DFT results

1. BiAl7Ga7As13 (10-14) surface in R3, rhombohedral: r2SCAN surface energy σ 0.9 J/m²
2. Y3Ge4Br in Pmmn, orthorhombic: r2SCAN+rVV10 (remark: the magnetic order is undecided) highest magnetic moment on any atom 0.07 μB, μ_0M_s 0.02 T, unsigned degree of spin polarisation at EF 17 %
3. ZrPdAgAu in Pmn21: r2SCAN E_f -0.5 eV atom⁻¹
4. Y3SrSi4 in Imm2, orthorhombic: r2SCAN+rVV10 volume 23 Å³/atom
5. TmNi2Ge2 in I4/mmm: r2SCAN shear modulus G 52 GPa, modulus of elasticity in tension 139 GPa
6. V2InO4 in I4_1/amd, tetragonal: r2SCAN K0 183 GPa
7. Al2GeC (0001) surface in P6_3/mmc, hexagonal: r2SCAN electron work function 5.5 eV
8. Al3Au2AgTi3 (2 2 1) surface in Cmcm, orthorhombic: r2SCAN surface energy σ 1.2 J/m²
9. Ir4Sb3Te5 in R3, rhombohedral, H(i): r2SCAN H binding energy (one added atom) -0.76 eV, relaxation volume Ω_rel of an interstitial hydrogen atom 3.1 Å^3, net cell magnetic moment change ΔM for one added H atom 0.00 μB
10. SnInLaCaO6 (1 0 0) surface in Pc, monoclinic: r2SCAN surface energy σ 1.4 J/m²
11. Nb16InSr6RbO32 in Pm, monoclinic: r2SCAN magnetization M 0.0 μB per atom
12. InBaAsTe (1 0 2) surface in P2_1/c, monoclinic: r2SCAN+rVV10 surface energy σ 0.4 J/m²
13. HgTi4Hf2C4Cl3 in P-3m1, trigonal: PBEsol E_f -1.2 eV atom⁻¹
14. ThBiYTe2 in R3m, rhombohedral: r2SCAN+D4 magnetization M 0.0 μB per atom
15. AuNb2N in Cmcm, orthorhombic: r2SCAN volume 14 Å³/atom
16. Al2CdSe2S2 in R-3m, rhombohedral: HSE06+D3 E_f -0.9 eV atom⁻¹
17. α-Co in P6_3/mmc, hexagonal: r2SCAN E_f 0.0 eV atom⁻¹; vs expt.: Co (β, fcc, Fm-3m): formation enthalpy = 0.11 kcal/mol (298 K, relative to hexagonal α-Co)
18. Zr4C2PCl2 in P6_3/mmc, hexagonal: PBEsol mass per unit volume 5.24 g cm⁻³, formation energy with respect to competing phases 12 meV atom⁻¹, N(EF) 0.33 per eV per atom
19. Pd9Rh26Nb9 in Cm, monoclinic: r2SCAN mass per unit volume 11.58 g cm⁻³, formation energy with respect to competing phases 30 meV atom⁻¹, cohesion energy 5.82 eV atom⁻¹, N(EF) 0.68 per eV per atom
20. SnGe2I6 in Fdd2: r2SCAN+rVV10 E_f -0.4 eV atom⁻¹
21. Ba4Sb2Te in I-42d, (100) surface: r2SCAN surface energy σ 0.5 J/m²
22. Ca8Mn15CoP16 in P1: r2SCAN mass per unit volume 3.66 g cm⁻³, formation energy with respect to competing phases 19 meV atom⁻¹, cohesion energy 4.06 eV atom⁻¹
23. Cd3Sn2TeI4Br4 in P-3m1, interstitial H: r2SCAN+rVV10, against HSE06's band edges H⁺ interstitial formation energy at the valence band edge 1.96 eV
24. K2Ca3Rh9P7 in P-6, (12-30) surface: r2SCAN+rVV10 surface energy σ 1.1 J/m²
25. PtSbI in P-1, triclinic: r2SCAN+rVV10 mass per unit volume 8.52 g cm⁻³, formation energy with respect to competing phases 34 meV atom⁻¹, cohesion energy 3.80 eV atom⁻¹
26. CrIn36Mg3N40 in Pm, monoclinic, Cu(i): r2SCAN relaxation volume Ω_rel of an interstitial copper atom 8.8 Å^3, net cell magnetic moment change ΔM for one added Cu atom 0.87 μB
27. Ir3Ni2Th (21-30) surface in P6/mmm, hexagonal, spin-unpolarized: r2SCAN electron work function 4.1 eV
28. Rh2Mg2Sc (0 0 1) surface in I4/mmm, tetragonal, sites: 2: the study of adsorption in the RPA (on RPBE's orbitals and structures) RPA energy of atop CO relative to its most stable non-atop site -0.10 eV
29. LiSn3 in I-42d: HSE06+D3 computed bandgap 0.0 eV
30. Sc2CuTlSeS3 (0 0 1) surface in P2/m, monoclinic: r2SCAN+rVV10 valence band maximum below the vacuum level 4.0 eV
31. Tm2Ge2O7 in P41212: r2SCAN (remark: 4f levels left out) computed direct gap Eg^dir 4.65 eV
32. CoHoGe2 in Cmcm, orthorhombic: r2SCAN (remark: 4f levels left out) computed bandgap 0.0 eV